DFT results

Within r2SCAN+U, neutral V_{O} in Fe4SrBaO8 [No. 162] (Wyckoff 2c, x = 1/3, y = 2/3, z = 0, O-rich growth) is found to have an energy of formation of 3.22 eV.

Within r²SCAN, neutral V_{N} in FeLaN3 [No. 2] (under N-rich conditions, 2i site with fractional coordinates 0.3, 0.73, 0.09) is found to have an energy of formation of 0.26 eV.

A neutral Sr vacancy in SrSn3Sb4 [Pnma] (Sr-rich) was studied in r2SCAN+rVV10, where its energy of formation equals 3.64 eV.

Neutral V_{Al} in fcc Al (in the aluminum-rich limit) was studied in r²SCAN, where its energy of formation equals 0.74 eV. Experimentally, Al (Fm-3m) has a vacancy formation energy of 0.66 eV (recommended monovacancy formation enthalpy).

Within r²SCAN, a neutral Sn vacancy in BaPtZnSn2 [P4/nmm] (site 2c at 0.25 0.25 0.86, Sn-rich) (remark: ends as Zn on Sn's site beside a vacancy of Zn) is found to have an energy of formation of 1.42 eV.

Neutral V_{O} in SnSO4 [No. 62] (4c site (0.42, 0.25, 0.9), under O-rich conditions) was studied in r2SCAN+rVV10, where its energy of formation equals 2.72 eV.

A neutral Al vacancy in ScAl3 [R-3m] (site 18h at 0.16 0.84 0.56, Al-rich) was studied in r²SCAN, where its energy of formation equals 1.53 eV.

Neutral V_{P} in Zr4C2BiP [No. 187] (in the phosphorus-rich limit) was studied in r²SCAN, where its energy of formation equals 2.84 eV.

Within r²SCAN, a neutral O vacancy in spinel ZnGa2O4 [Fd-3m] (O-rich) is found to have an energy of formation of 5.36 eV.

Within r²SCAN, neutral V_{Ba} in Ir3Ba4O10 [No. 64] (8f site at (0, 0.04, 0.36), Ba-rich conditions) is found to have an energy of formation of 6.22 eV.

Within r²SCAN, neutral V_{Nb} in InNbTe2O8 [No. 29] (in the niobium-rich limit) is found to have an energy of formation of 14.14 eV.

Within r²SCAN, neutral V_{O} in Al2CuAgO4 [No. 187] (Wyckoff site 2g, x = 0, y = 0, z = 0.18, oxygen-rich environment) is found to have an energy of formation of 5.20 eV.

Within r²SCAN, neutral V_{Mg} in Pt5MgP [No. 123] (in the magnesium-rich limit) is found to have an energy of formation of 3.93 eV.

A neutral N vacancy in HfTiN2 [P4/mmm] (site 1b at 0 0 0.5, N-rich) was studied in r²SCAN, where its energy of formation equals 3.10 eV.

Neutral V_{Zn} in Bi2ZnCaSr [No. 36] (in the zinc-rich limit) was studied in r2SCAN+rVV10, where its energy of formation equals 0.70 eV.

Neutral V_{P} in orthorhombic CdP2 (under P-rich growth conditions, 4a site at x = 0.01, y = 0.73, z = 0.15) was studied in r²SCAN, where its energy of formation equals 2.34 eV.